1. tetragonal RbLiWO₄ in I-4, no. 82: PET-OMat-S (machine-learned potential) volume per atom 19.9 Å^3/atom
2. monoclinic SrMgTi₂SnO₈ in Cm, no. 8: GGA-PBEsol ΔHf -2.71 eV/atom
3. rhombohedral MgAl₂GeO₆ in R3, no. 146: DD-r²SCANH+SOC computed lowest direct bandgap 8.286 eV
4. orthorhombic Cd₄SnTe₅ in Immm, no. 71: r²SCAN volume per atom 28.7 Å^3/atom
5. rhombohedral Mg₂Cd₅STe₆ in R3m, no. 160, (0001) biaxial strain, ε∥ = +2.4%, ε⊥ = 0: B3LYP+SOC computed bandgap 1.05 eV
6. tetragonal SrAg₂PbS₄ in I-42m, no. 121: HSE density of states within about 0.2 eV of the Fermi energy 0.486 states/eV per atom
7. trigonal ordered Mg₀.₂₅Zn₀.₇₅Se in P3m1, no. 156: GGA-PBEsol lowest q = 0 optical phonon frequency ν_opt (minus sign if imaginary) 37.72 cm-1, direction-averaged optical dielectric constant 6.639, isotropic average of the lattice thermal conductivity tensor at 300 K 11.26 W/m·K, lattice contribution to the thermal conductivity normal to the c axis at 300 K 12.22 W/m·K, direction-averaged lattice contribution to the thermal conductivity at 300 K with every element isotopically pure 11.74 W/m·K, isotropically averaged refractive index n(λ → ∞) 2.576
8. tetragonal Ni₆AlSi in P4/mmm, no. 123: r²SCAN (remark: without LO-TO splitting) highest-frequency Γ mode without LO–TO splitting 346 cm-1
9. rhombohedral NaAsTe₂ in R-3m, no. 166: vdW-DF-cx effective mass of electrons 0.11 m_e
10. cubic Zr₆CuSn in Pm-3, no. 200: r²SCAN room-temperature resistivity 47.5 μΩ cm
11. tetragonal MgPt₂Al in I4/mmm, no. 139: GGA-PBEsol lowest q = 0 optical phonon frequency ν_opt (minus sign if imaginary) 73.22 cm-1, basal-plane resistivity due to electron-phonon scattering at 300 K 5.280 μΩ cm, 300 K lattice-scattering resistivity along c 2.938 μΩ cm, electron-phonon coupling strength λ 0.211, electron mean free path at 300 K 36.60 nm
12. cubic HfPtNiIn in F-43m, no. 216: GGA-PBEsol density of states within about 0.2 eV of the Fermi energy 0.628 states/eV per atom, Fermi-surface average of vF 4.539 10⁵ m/s, arithmetic mean of the Voigt and Reuss shear moduli 39.44 GPa, VRH Young's modulus 110.1 GPa, C11 195.3 GPa, C12 166.4 GPa
13. Ba2Sc2O5 in C2/m, on the lattice of Ba2In2O5: r²SCAN average nearest-neighbor distance ⟨dNN⟩ 2.148 angstrom, avg. NN distance at the Sc site (5 neighbors) 2.103 angstrom
14. tetragonal ordered BeCd₀.₅Hg₀.₅S₂ in I-4, no. 82: GGA-PBEsol static dielectric constant κ 11.2
15. rhombohedral LiAuH₂ in R-3m, no. 166, under uniaxial strain of -3% in the [11-20] direction, other dimensions fixed: GGA-PBEsol elastic strain energy 2.460 meV per atom, uniaxial stress (tension positive) -2.223 GPa
16. cubic ordered Mg₀.₂₅Hg₀.₇₅Se in P-43m, no. 215: r²SCAN ρ 6.798 g/cm³, average nearest-neighbor distance ⟨dNN⟩ 2.617 angstrom, a-axis length 6.128 angstrom, avg. NN distance at the Se site (4 neighbors) 2.654 angstrom